DFT results

## appearance of I⁺ from gaseous MoCl3I under electron impact (co-products: MoCl3 + 2 e⁻)
B2GP-PLYP-D3(BJ)//ωB97X-D3(BJ) results
remark: not checked against measurements; includes a large, rough spin-orbit shift
thermochemical threshold energy at 0 K: 12.63 eV

## cleavage of the Si–N bond of the silicon nitride cluster model SiF3-N(SiH3)2 by H2SO4 in aqueous solution, 1 M pre-complexed etchant, +3 explicit H2O, associative route, alternative to the lowest route found
r2SCAN-D4/SMD//B3LYP-D4 results
remark: this method missed its lab check; rough, as a constrained structure stands in for a saddle; ωB97M-V's Si-N barriers are far below those from measured etch rates
Gibbs energy barrier at 25 °C (largest rise from the reactants or any minimum reached first): 51.0 kJ/mol

## bare Co(0001), tricarbonyl(trimethylenemethane)ruthenium adsorbed on a full inhibitor layer of ethanol (bound by EtOH → C2H5O* + ½ H2; 5.4 per nm²), 1.47 nm² cell, gas at 10 Pa
transition-state theory on rev-vdW-DF2//r2SCAN+rVV10 results
remark: not checked against measurements; with estimated vibrations
log10 of the equilibrium fractional coverage by the intact molecule, ignoring reactions (250 °C): -11.6

## amorphous InGaZnO4 quenched at 3 K/ps, Ga atom (bonded to 5 O; 3.95 Å from the defect) at an O vacancy (charge 0; the missing O was bonded to 1 In, 1 Ga and 2 Zn; nearest metals Zn at 1.7 Å, Ga at 1.8 Å, Zn at 2.3 Å, In at 2.4 Å and Zn at 2.9 Å)
LAK on r2SCAN geometries results
remark: such values missed their lab check; a learned potential made the glass
quadrupole coupling C_Q of ⁷¹Ga: -13.5 MHz

## HfO4Zr (space group Pc), H–F complex (H_{i}–F_{O}), polar orthorhombic phase, Hf and Zr in alternate (001) planes, charge -1, spin 1/2, on the O site with 1 Hf and 2 Zr at a mean 2.11 Å, about C1 symmetry, nucleus: Zr with 6 O at 2.12 to 2.48 Å, 1 F at 2.15 Å and 1 H at 2.16 Å, with the most spin
DD-PBE0 on HSE06 geometries results
remark: hardly checked against measurements for such a metal; this charge is never the stable one; the orbital term is left out, and may be large; the isotropic part lacks core polarization
axial ⁹¹Zr hyperfine coupling b (A∥ = a + 2b): -11.8 MHz

## orthorhombic (Pca2_1) Hf0.5Zr0.5O2(001) ferroelectric capacitor with Ti-terminated TiN(111) electrodes at zero bias, 8 cation planes thick, ordered alloy, rock-salt TiN strained to fit the film, abrupt single-domain model, polarization counted from cubic fluorite, polarized from bottom to top, with one O vacancy between cation planes 3 and 4 from the bottom, on a site that is threefold in the bulk, one per 79 Å², neutral cell, planes counted from the interface that the polarization points away from
r2SCAN+rVV10 results
remark: not checked against measurements; the film became distorted at an interface
mean cation Bader charge in cation plane 7: 2.54 e
mean cation Bader charge in cation plane 8: 1.96 e

## gaseous NF2Br, name: bromodifluoroamine
binary-encounter-Bethe (BEB) theory on Hartree-Fock orbitals with an ωB97M-V threshold results
remark: not checked against measurements
electron-impact ionization rate coefficient (Maxwellian electrons, kT = 2 eV): 8.2e-17 m³/s
electron-impact ionization rate coefficient (Maxwellian electrons, kT = 3 eV): 8.4e-16 m³/s
electron-impact ionization rate coefficient (Maxwellian electrons, kT = 5 eV): 6.4e-15 m³/s
electron-impact ionization rate coefficient (Maxwellian electrons, kT = 10 eV): 3.8e-14 m³/s

## mono-F-terminated Si(100)-(2×1) (one F bonded to each dimer atom), etch step (*Si)2(*SiF)Si• + CCl4(g) → (*Si)2(*SiF)SiCl + CCl3(g) (the dangling bond taking Cl from CCl4), 1.18 nm^2 surface supercell
HSE06-D3(BJ)//r2SCAN+rVV10 with a ωB97M-V cluster correction results
remark: not checked against measurements
adsorption energy before reaction (negative if bound): -0.44 eV
reaction energy (from the separated reactants to the separated products): -1.28 eV
reaction energy (from the separated reactants to the adsorbed products, before desorption): -1.52 eV
desorption energy of the gaseous product: 0.24 eV

## 4H-SiC (space group P63mc), interstitial Ag, net spin 1 μB at charge 0 and 0 μB at charge -1, in a metastable form at charge 0
r2SCAN results
remark: one charge is never the lowest (negative U); such energies were too low in their lab check
vertical emission energy if radiative (electron capture at charge 0): 0.49 eV
vertical photoionization energy (electron release from charge -1): 1.30 eV
vertical emission energy if radiative (hole capture at charge -1): 1.30 eV
vertical photoionization energy (hole release from charge 0): 2.12 eV

## reaction Mo((CH3)3CN)2(NH)* → Mo((CH3)3CN)(NH)* + (CH3)3CN* on Mo/N-terminated β-Mo2N(001)
optB88-vdW//rev-vdW-DF2 results
remark: this method puts whole depositions too far uphill; the program warned about an electronic state
reaction energy (each species adsorbed separately): -0.03 eV

## molybdenite (MoS2) (space group P63/mmc), B interstitial (B_{i})
r2SCAN+rVV10 with HSE06 band edges results
remark: a lower state may be missing
transition level above valence band (+1/-1): 0.68 eV
transition level below conduction band (+1/-1): 0.80 eV

## nitrided SiO2 on Si(001), O atom (bonded to 2 Si at 1.60 to 1.68 Å with an angle of 153°; 2.5 Å from the defect's centre; 0.3 Å into the amorphous SiO2 from the interface) at a regular Si-Si bond with added H (charge -1; 1.2 Å into the Si from the interface) in a stack
PBEsol ΔSCF on HSE06 geometries results
remark: atoms' shifts narrowly missed their lab check; one small model of the interface; atoms move off their sites
core-level O 1s binding-energy shift (relative to the mean line inside the amorphous SiO2 without the defect): -1.42 eV
initial-state part of the O 1s shift (relative to the mean line inside the amorphous SiO2 without the defect): -0.37 eV
final-state (screening) part of the O 1s shift (relative to the mean line inside the amorphous SiO2 without the defect): -1.05 eV

## WSi2 (space group I4/mmm), interstitial O
r2SCAN results
relaxation volume (225-site supercell): 10.9 Å³
distance from the defect atom to the nearest Si atom: 1.80 Å
Bader charge of the O defect atom: -1.68 e

## monoclinic HfO2 (space group P21/c), interstitial Au
r2SCAN results
remark: this charge state isn't settled
Bader charge of the Au atom (defect charge -2): -0.78 e
Bader charge of the Au atom (defect charge -3): -1.02 e

## reaction MoO2I2(g) + Si2H6(g) → Mo(s) + 2 SiO(g) + 3 H2(g) + 2 I(g)
rev-vdW-DF2 results
remark: this method missed its lab check, putting depositions too far uphill
electronic reaction energy: 5.33 eV
reaction free energy with each gas at 1 bar (200 °C): 2.42 eV
reaction free energy with each gas at 1 bar (300 °C): 1.85 eV
reaction free energy with each gas at 1 bar (400 °C): 1.28 eV

## bare anatase TiO2 (001) slab, etch step *Ti + *OH + HF(g) → *Ti-F + H2O(g) (HF turning OH into H2O; once the site has reacted with 1 HF), 1.28 nm^2 surface supercell
r2SCAN+rVV10 results
Ti-F distance in the product between the atoms that were meant to bond: 4.09 Å